Calculated properties

Crystal & Symmetry & Functional & Result \\
\hline
Y$_{2}$Ni$_{4}$In$_{3}$ & Cmce & DFT-r2SCAN & nearest neighbours (Ni–In) 2.59 Å; nearest neighbours (Ni–Ni) 2.59 Å; nearest neighbours (Y–Ni) 2.69 Å \\
CdSe & Pm$\bar{3}$n & r2SCAN+rVV10 & nearest neighbours (Cd–Se) 2.66 Å \\
C$_{13}$H$_{11}$N$_{3}$O & P$\bar{1}$ & r2SCAN+rVV10 & nearest neighbours (H–N) 1.04 Å; nearest neighbours (C–H) 1.08 Å; nearest neighbours (C–N) 1.16 Å; nearest neighbours (C–O) 1.25 Å; nearest neighbours (C–C) 1.39 Å \\
V$_{2}$Mn & Cmcm & DFT-r2SCAN & nearest neighbours (V–Mn) 2.51 Å; nearest neighbours (V–V) 2.51 Å \\
K$_{4}$HgNp$_{3}$O$_{12}$ & Im$\bar{3}$m & DFT-r2SCAN & nearest neighbours (Np–O) 1.92 Å; nearest neighbours (Hg–O) 2.35 Å; nearest neighbours (K–O) 3.02 Å \\
La$_{5}$Cu$_{2}$Zn$_{5}$ & C2/m & DFT-r2SCAN & nearest neighbours (Cu–Zn) 2.55 Å; nearest neighbours (Zn–Zn) 2.86 Å; nearest neighbours (La–Cu) 3.05 Å; nearest neighbours (La–Zn) 3.10 Å \\
C$_{14}$H$_{16}$F$_{2}$N$_{2}$O$_{3}$ & P$\bar{1}$ & r2SCAN+rVV10 & nearest neighbours (C–H) 1.08 Å; nearest neighbours (C–O) 1.21 Å; nearest neighbours (C–F) 1.35 Å; nearest neighbours (C–N) 1.36 Å \\
Sc$_{2}$IrAuC & P4/mmm & DFT-r2SCAN & nearest neighbours (Ir–C) 1.91 Å; nearest neighbours (Sc–C) 2.31 Å; nearest neighbours (Sc–Au) 3.00 Å \\
LiCrGeS$_{3}$ & P2$_{1}$/m & r2SCAN+rVV10 & nearest neighbours (Ge–S) 2.38 Å; nearest neighbours (Cr–S) 2.40 Å; nearest neighbours (Li–S) 2.57 Å \\
Th$_{4}$PdPt$_{3}$ & Pmm2 & DFT-r2SCAN & nearest neighbours (Th–Pt) 3.00 Å; nearest neighbours (Th–Pd) 3.01 Å \\
Ba4Si2Te5Se3 & P1 & r2SCAN+rVV10 & nearest neighbours (Si–Se) 2.26 Å; nearest neighbours (Si–Te) 2.49 Å; nearest neighbours (Ba–Se) 3.29 Å \\
Mg$_{3}$Zn$_{2}$ & Immm & DFT-r2SCAN & nearest neighbours (Zn–Zn) 2.47 Å; nearest neighbours (Mg–Zn) 2.70 Å \\
Mg$_{12}$Zn$_{2}$In$_{5}$ & C2/m & DFT-r2SCAN & nearest neighbours (Mg–Zn) 2.74 Å; nearest neighbours (Mg–In) 2.87 Å; nearest neighbours (Mg–Mg) 2.92 Å; nearest neighbours (Zn–In) 2.93 Å \\
Ca$_{2}$MgGa$_{2}$ & C2/m & DFT-r2SCAN & nearest neighbours (Ga–Ga) 2.54 Å; nearest neighbours (Mg–Ga) 2.76 Å; nearest neighbours (Ca–Ga) 3.16 Å \\
In5Np2Cl12 & C2/m & r2SCAN+U & nearest neighbours (In–Cl) 2.73 Å; nearest neighbours (Np–Cl) 2.81 Å \\
AgInBi$_{2}$ & P4/mmm & r2SCAN+rVV10 & nearest neighbours (Ag–Bi) 3.14 Å; nearest neighbours (In–In) 3.43 Å \\
BaCaPt$_{4}$ & F$\bar{4}$3m & DFT-r2SCAN & nearest neighbours (Pt–Pt) 2.76 Å; nearest neighbours (Ba–Pt) 3.25 Å; nearest neighbours (Ca–Pt) 3.25 Å \\
(N$_{2}$H$_{6}$)(BF$_{4}$)$_{2}$ & P$\bar{1}$ & r2SCAN+rVV10 & nearest neighbours (N–H) 1.03 Å; nearest neighbours (B–F) 1.39 Å \\
BaSrNi & P21/m & r2SCAN+rVV10 & nearest neighbours (Ni–Ni) 2.25 Å; nearest neighbours (Sr–Ni) 2.98 Å; nearest neighbours (Ba–Ni) 3.00 Å \\
K5NaBr6 & C2/m & r2SCAN+rVV10 & nearest neighbours (Na–Br) 3.08 Å; nearest neighbours (K–Br) 3.22 Å \\
NiSc$_{3}$I$_{3}$ & P2$_{1}$/m & r2SCAN+rVV10 & nearest neighbours (Ni–Sc) 2.51 Å; nearest neighbours (Sc–I) 2.96 Å \\
Ti$_{5}$Ge$_{3}$ & I4/mcm & DFT-r2SCAN & nearest neighbours (Ge–Ge) 2.56 Å; nearest neighbours (Ti–Ge) 2.59 Å \\
Sr$_{6}$Ag$_{3}$Ge$_{5}$ & Cm & DFT-r2SCAN & nearest neighbours (Ge–Ge) 2.59 Å; nearest neighbours (Ag–Ge) 2.72 Å; nearest neighbours (Sr–Ag) 3.22 Å; nearest neighbours (Sr–Ge) 3.25 Å \\
Sc$_{5}$Rh$_{2}$In$_{4}$ & Pbam & DFT-r2SCAN & nearest neighbours (Sc–Rh) 2.61 Å; nearest neighbours (Rh–In) 2.86 Å; nearest neighbours (Sc–In) 3.03 Å \\